Calculated properties

compound	system	functional	remark	result
CH3CH2I on CO-precovered Ru(0001) (9.8 CO/nm²)	1.02 nm² of surface per periodic cell	rev-vdW-DF2	this method missed its lab check on clean surfaces	E_ad (negative = bound) -1.37 eV; E_ads − E_ads(clean surface), positive if weaker 0.06 eV
CH4/NbSi2(10-12) (Si-terminated, Si precoverage 15.6 nm⁻²)	1.53 nm² of surface per periodic cell	r²SCAN+rVV10//rev-vdW-DF2	the same calculation in rev-vdW-DF2 missed its lab check on clean surfaces; an adsorbed state may be short-lived; the layer has a lower arrangement that the search missed; the layer is metastable	E_ad (negative = bound) -0.21 eV; E_ads − E_ads(clean surface), positive if weaker -0.07 eV
adsorption structure of SiH3(NiPr2) on bare, non-hydroxylated m-HfO2(001)	molecular adsorption, coverage 0.95 nm⁻²	r²SCAN+rVV10	not checked against measurements; the surface is metastable, as it has a lower form; at best metastable, as a reacted form is lower in r2SCAN+rVV10; a bond of the surface opens	energy of adsorption, negative when adsorption is favorable -2.29 eV
SiCl3OH on Si-terminated tetragonal WSi2(112) with 12.9 preadsorbed O atoms per nm²	1.24 nm² of surface per periodic cell	optB88-vdW//rev-vdW-DF2	the same calculation in rev-vdW-DF2 missed its lab check on clean surfaces; the surface itself rearranges; it may split as it lands; may include a further rebuilding of the surface	E_ad (negative = bound) -1.26 eV
N2H4 adsorbed on the Mo(110) surface precovered with 5.3 × 10^14 I atoms/cm²	1.12 nm² of surface per periodic cell	rev-vdW-DF2	this method missed its lab check on clean surfaces	E_ad (negative = bound) -1.29 eV; E_ads − E_ads(clean surface), positive if weaker 0.44 eV
Pt(CH2CHCH2)2 adsorbed on the Pt(111) surface	-	optB88-vdW//rev-vdW-DF2	the same calculation in rev-vdW-DF2 missed its lab check	E_ad (negative = bound) -3.29 eV; formation energy referenced to solid Pt and gas-phase CH4 and H2 4.27 eV
AlH2(N(CH3)2) adsorption on Al/Ru-terminated RuAl(110)	-	RPBE//rev-vdW-DF2	the same calculation in rev-vdW-DF2 missed its lab check	E_ad (negative = bound) -3.16 eV; reaction energy to form it from solid aluminum and gaseous CH4, NH3 and H2 -0.39 eV
CH3 adsorbed on the Ir(100) surface	-	optB88-vdW//rev-vdW-DF2	the same calculation in rev-vdW-DF2 missed its lab check	E_ad (negative = bound) -2.26 eV; formation energy referenced to gas-phase CH4 and H2 0.15 eV